Calculated properties

- reaction [TiO(OH)₄]²⁻ + C₆H₆O₃ ⇌ [TiO(C₆H₅O₃)(OH)₃]²⁻ + H₂O in aqueous solution, ligand, in any protonation state: maltolate: LC-ωPBE-D3(BJ)/SMD//B3LYP-D4 with no outer waters (remark: not checked against measurements, and ωB97M-V/SMD's mean absolute error on binding constants is 9.3 log units) log10 of the equilibrium constant at 25 °C 4.9